Within ωB97X-D3(BJ), TS(MoI4 + NH3 → MoH(NH2)I4, gas-phase oxidative addition) (along the singlet reaction coordinate) is found to have a breaking nitrogen–hydrogen bond distance of 1.44 Å, a Mayer bond order of the breaking N–H bond of 0.29, a d(Mo–N) of the forming bond of 2.00 Å, a Mayer bond order of the forming Mo-N bond of 0.97, a d(Mo–H) of the forming bond of 1.66 Å and a Mayer bond order of the forming Mo-H bond of 0.57.
Within ωB97X-D3(BJ), the reactant-complex minimum on the gas-phase potential energy surface for the oxidative addition CoCl2 + NH3 → CoH(NH2)Cl2 (total spin 3/2) is found to have an interatomic distance R(N-H) for the bond cleaved during the reaction of 1.02 Å, a nitrogen-hydrogen bond order from Mayer analysis for the bond that the reaction breaks of 0.98, a cobalt–nitrogen distance for the bond that the reaction forms of 2.09 Å, a Mayer bond order of the Co–N bond formed in the reaction of 0.42, a cobalt–hydrogen distance for the bond that the reaction forms of 2.62 Å and a Mayer bond order of the Co–H bond formed in the reaction of 0.00.
Within ωB97X-D3(BJ), gaseous NHF2⁻ (doublet, in loosely held pieces, anion of: difluoroamine) is found to have a N–H distance of 1.116 Å and a shortest N–F distance of 1.401 Å.
gaseous NHF⁻ (triplet, in loosely held pieces, anion of: fluorohydridonitrogen) was studied in ωB97X-D3(BJ), where its N–H distance equals 1.097 Å, its N–F distance equals 2.605 Å and its angle subtended at N by F and H equals 0 deg.
gaseous NH2Cl⁺ (doublet, cation of: chloroamine) was studied in ωB97X-D3(BJ), where its nitrogen–hydrogen distance (centre to ligand) equals 1.022 Å, its N–Cl distance equals 1.585 Å, its angle subtended at N by Cl and H equals 119 deg and its angle H-N-H equals 121 deg.
the gas-phase oxidative addition Ni(CO)3 + NH3 → NiH(NH2)(CO)3 was studied in ωB97X-D3(BJ) (remark: a species has a lower, rearranged form), where its N···H separation in the product after cleavage of this bond equals 3.41 Å, its MBO of the broken N–H bond in the product equals 0.09, its Ni–N internuclear separation for the product's new bond equals 1.94 Å, its Ni–N Mayer bond order in the product (new bond) equals 0.84, its Ni–H internuclear separation for the product's new bond equals 1.47 Å and its Ni–H Mayer bond order in the product (new bond) equals 0.73.
the gas-phase oxidative addition CuI + NH3 → CuH(NH2)I was studied in ωB97X-D3(BJ) (remark: a species has a lower, rearranged form; a species is a high-lying triplet, not what would really form), where its N···H separation in the product after cleavage of this bond equals 2.74 Å, its MBO of the broken N–H bond in the product equals 0.03, its Cu–N internuclear separation for the product's new bond equals 1.89 Å, its Cu–N Mayer bond order in the product (new bond) equals 0.62, its Cu–H internuclear separation for the product's new bond equals 1.51 Å and its Cu–H Mayer bond order in the product (new bond) equals 0.84.
the reactant-complex minimum on the gas-phase potential energy surface for the oxidative addition CuCl + NH3 → CuH(NH2)Cl (in the singlet electronic state) was studied in ωB97X-D3(BJ), where its interatomic distance R(N-H) for the bond cleaved during the reaction equals 1.02 Å, its nitrogen-hydrogen bond order from Mayer analysis for the bond that the reaction breaks equals 0.98, its copper–nitrogen distance for the bond that the reaction forms equals 1.95 Å, its Mayer bond order of the Cu–N bond formed in the reaction equals 0.49, its copper–hydrogen distance for the bond that the reaction forms equals 2.51 Å and its Mayer bond order of the Cu–H bond formed in the reaction equals 0.00.
the reactant complex of the gas-phase oxidative addition MoCp(CO)(NO) + NH3 → MoH(NH2)Cp(CO)(NO) (singlet) was studied in ωB97X-D3(BJ), where its interatomic distance R(N-H) for the bond cleaved during the reaction equals 1.01 Å, its nitrogen-hydrogen bond order from Mayer analysis for the bond that the reaction breaks equals 0.97, its molybdenum–nitrogen distance for the bond that the reaction forms equals 2.26 Å, its Mayer bond order of the Mo–N bond formed in the reaction equals 0.40, its molybdenum–hydrogen distance for the bond that the reaction forms equals 2.73 Å and its Mayer bond order of the Mo–H bond formed in the reaction equals 0.00.
the gas-phase oxidative addition Ir(C2H4)Cp + NH3 → IrH(C2H4)(NH2)Cp was studied in ωB97X-D3(BJ), where its N···H separation in the product after cleavage of this bond equals 2.32 Å, its MBO of the broken N–H bond in the product equals 0.03, its Ir–N internuclear separation for the product's new bond equals 2.07 Å, its Ir–N Mayer bond order in the product (new bond) equals 0.88, its Ir–H internuclear separation for the product's new bond equals 1.57 Å and its Ir–H Mayer bond order in the product (new bond) equals 0.85.
the reactant-complex minimum on the gas-phase potential energy surface for the oxidative addition Pt(CH3)2 + NH3 → PtH(CH3)2(NH2) (in the singlet electronic state) was studied in ωB97X-D3(BJ), where its interatomic distance R(N-H) for the bond cleaved during the reaction equals 1.02 Å, its nitrogen-hydrogen bond order from Mayer analysis for the bond that the reaction breaks equals 0.97, its platinum–nitrogen distance for the bond that the reaction forms equals 2.21 Å, its Mayer bond order of the Pt–N bond formed in the reaction equals 0.34, its platinum–hydrogen distance for the bond that the reaction forms equals 2.71 Å and its Mayer bond order of the Pt–H bond formed in the reaction equals 0.00.